Computed values

AlF₃, F PKA, α-AlF₃, recoil atom with 2 Al neighbours, 176 atoms, 0 K, launched along [-0.81 -0.19 1 0.1] at 79° to the nearest bonded neighbour, passing 0.8 Å from the F atom 3.3 Å along the track by r2SCAN molecular dynamics (remark: not checked against measurements; may depend on the cell's size, as an interstitial ended nearer an image of its vacancy; from the kinematics of one head-on collision with a free atom) => minimum incident Xe ion energy to transfer the threshold displacement energy (any surviving defect) 77.4 eV, minimum electron kinetic energy to reach the recoil threshold for any residual lattice damage 240 keV
W (Im3̄m), Mg randomly substituted for W, 12.0 defects per 100 lattice sites by LDA on PBEsol geometries => Fermi-level DOS per atom 0.51 states/(eV atom)
SiH₃CH₃* → CH₃* + SiH₃* step on Si-terminated NiSi₂(111) already holding 5.2 CH₂CHCH₂* per nm², 1.15 nm² surface supercell by optB88-vdW//rev-vdW-DF2 (remark: the same calculation in rev-vdW-DF2 missed its lab check on clean surfaces' barriers; the surface itself rearranges; the layer has a lower arrangement that the search missed; the barrier may be too high, as the path starts above the reactants' lowest state; the layer rearranges into a higher form than its reference, and a lower one may exist; the search may have missed a lower arrangement of the layer) => forward activation barrier from the adsorbed reactant 3.53 eV, reverse Ea relative to isolated adsorbed products 3.33 eV
Ni(dmap)2 adsorbed on Ni/Si-terminated NiSi(111) precovered with 10.4 O per nm², 1.54 nm² cell, dmap: 1-dimethylamino-2-propoxide by RPBE//rev-vdW-DF2 (remark: the same calculation in rev-vdW-DF2 missed its lab check on clean surfaces; the surface itself rearranges; the layer rearranges into a lower form than its reference; an adsorbed state may be short-lived; the layer has a lower arrangement that the search missed; may include a further rebuilding of the surface; the clean surface was searched harder than the layer; it binds differently on the clean surface) => change in E_ads with respect to the pristine surface (positive = less strongly bound) 1.40 eV
α-quartz SiO2(0001) with 9.7 F per nm², etch step (*O)SiF3 + CH3F(g) → *OCH3 + SiF4(g) (CH3F breaking the last Si-O back bond; once the site has reacted with 1 HF), 1.44 nm² cell by rev-vdW-DF2//r2SCAN+rVV10 (remark: r2SCAN+rVV10 missed its lab check on barriers; a barrierless path may exist; a higher saddle may lie on the way; other bonds change too; the saddle covers only a later part of the step) => activation barrier relative to the adsorbed reactants 3.15 eV, energy of the transition state with respect to the infinitely separated reactants 2.92 eV, overall Ea (max. rise from any state to a later one, incl. desorption) 3.15 eV
free-standing (100) film of 6 cation layers cut from body-centred tetragonal (P42/mnm) AlN, Miller indices referred to a 5.3 × 5.3 × 3.1 Å cell, 2×1 surface cell, 3 H₂O adsorbed per 33 Å² cell on each surface by PBEsol on r2SCAN+rVV10 geometries (remark: the same calculation in r2SCAN+rVV10 missed its lab check) => surface energy σ (mean of both faces, relative to the crystal and free H2O at 0 K) -1.72 J m-2, binding energy per adsorbed H₂O relative to the pristine film (negative for favorable binding) -2.321 eV
amorphous In-Ga-Zn oxide (In:Ga:Zn = 2:1:3), Zn atom (with a share of the trapped electrons; neighbours O at 2.00, 2.02 and 2.03 Å; nearest metal In at 2.58 Å; 2.36 Å from the defect) at interstitial H (charge -1; as a hydroxyl; nearest metals Zn at 2.4 Å, Ga at 2.4 Å, Zn at 2.4 Å, Zn at 2.7 Å and Ga at 3.1 Å) by r2SCAN meta-GGA (remark: a learned potential made the glass; it may ionize in a larger cell; metals trap two of the electrons, and in HSE06 such forms are almost never as stable as charge +1) => defect-induced increase in the s-electron population of the atom's sphere 0.10
vapor-phase protonolysis (η⁵-C5H5)Ta(CO)4 + HCl → TaCl(CO)₄ + CpH by r2SCAN-D4//ωB97X-D3(BJ) (remark: the same calculation in ωB97M-V missed its lab check on activation energies) => activation enthalpy ΔH‡ at 298 K for the singlet pathway from isolated reactants 136.8 kJ/mol
amorphous Ga-Zn-O with Ga:Zn = 5:1, O atom (bonded to 3 Ga; to 4 Ga without the defect; 2.93 Å from the defect) at an O vacancy with one H 2.1 Å away (charge -1; as H on metal; the missing O was bonded to 3 Ga; the metals nearest to the vacant site are Ga at 1.5 Å, Ga at 1.7 Å, Ga at 2.5 Å, Ga at 3.5 Å and Zn at 3.5 Å) by r2SCAN meta-GGA (remark: not checked against measurements; a learned potential made the glass; metals trap two of the electrons; without the cell's charged background, about 0.2 eV higher per unit of positive charge; with the core hole its sign may differ) => O 1s binding energy shift without final-state effects, relative to the O average in the defect-free film -0.65 eV, defect-induced initial-state shift in the O 1s binding energy of the same atom -0.53 eV
gaseous AsMe(OiPr), name: isopropoxo(methyl)arsenic by ωB97M-V//ωB97X-D3(BJ) (remark: not checked against measurements) => IE_ad 7.10 eV
amorphous mixed oxide of indium, gallium and zinc in the atomic proportions 1:3:2, Zn atom (bonded to 5 O; 3.68 Å from the defect) at an O vacancy holding one H (charge +1; as H on metal; the missing O was bonded to 2 In, 1 Ga and 1 Zn; nearest metals In at 2.0 Å, Zn at 2.1 Å, In at 2.4 Å, Ga at 3.0 Å and Ga at 3.3 Å) by HSE06 on r2SCAN geometries (remark: such values missed their lab check; a learned potential made the glass) => electric quadrupole interaction constant C_Q(⁶⁷Zn) 27.1 MHz
oxygen vacancy near the interface of (11̄00)-oriented GaN with SiO₂, a-SiO₂ side, 0.7 Å from interface 1, local coordination 1 Ga + 1 Si by HSE06 hybrid DFT (remark: one site in one model) => net spin magnetic moment in charge state +2 0.00 Bohr magnetons, shortest Si-Ga distance across the vacancy in charge state +2 2.73 Å